Simulation summary

Task: estimate the PBEsol result for the (001) orthorhombic Cs₂Ag₃ surface (Immm).
Answer: specific surface energy 0.12 J/m2

Q: What does r2SCAN give for the (110) surface of RuSb2Te (P21/c) (remark: may be polar)?
A: The specific surface energy is 0.96 J/m2.

Q: What does r²SCAN+rVV10 give for the (10-16) surface of PdPt2Te3 (P63/mmc)?
A: The specific surface energy is 0.63 J/m2.

Task: estimate the r2SCAN result for the (202̄1) hexagonal PdP surface (P6₃/mmc).
Answer: specific surface energy 0.57 J/m2

Q: What does r2SCAN give for the (31̄2̄4) rhombohedral Co₄Ge₃Sb₆Te₃ surface (R3̄) (no spin)?
A: The specific surface energy is 0.87 J/m2.

Task: estimate the r²SCAN+rVV10 result for the (112̄) monoclinic Cs₅RbIn₂Bi₂As₂ surface (C2/m) (remark: perhaps lowered by a distortion).
Answer: specific surface energy 0.25 J/m2

Q: What does r²SCAN+rVV10 give for the (001) tetragonal ZrGeSb surface (P4/nmm)?
A: The specific surface energy is 1.08 J/m2.

Q: What does r2SCAN give for the (010) orthorhombic ordered In₀.₅Al₁.₅O₃ surface (Pna2₁)?
A: The specific surface energy is 1.65 J/m2.

Q: What does r²SCAN+rVV10 give for the (11-20) surface of LaBi2Te4I (P3m1)?
A: The specific surface energy is 0.55 J/m2.

Q: What does r2SCAN give for the (012) triclinic Tl₂MgNiAl₁₀F₃₆ surface (P1̄) (remark: may be polar)?
A: The specific surface energy is 0.83 J/m2.

Q: What does r2SCAN give for the (121̄) monoclinic MnCoSi₄ surface (C2/m) (no spin)?
A: The specific surface energy is 1.98 J/m2.

Task: estimate the r2SCAN result for the (101) triclinic TlCu₃In₆SiTe₁₃ surface (P1).
Answer: specific surface energy 0.30 J/m2